Computed values

We ran r2SCAN+rVV10 on the reaction OctSH → SH* + C8H17* (OctSH = 1-octanethiol) on bare Cu(111) surface (cell footprint 1.48 nm²) and found that its C-S distance at the transition state (a bond that the reaction breaks) is 2.70 Å and its lower bound on the transition state's imaginary frequency is 125 cm-1.